Computed values

Calculations on diethylzinc adsorbed on a full inhibitor layer of butanethiol (bound by BuSH + OH* → C4H9S* + H2O; 3.3 per nm²), less one molecule per cell, on amorphous HfO2 with 6.7 OH per nm² (1.19 nm² cell) with ωB97M-V//r²SCAN+rVV10 (remark: not checked against measurements; one patch of a glass that a learned potential made) yield an adsorption energy for molecular (undissociated) adsorption, negative if favourable of -0.81 eV.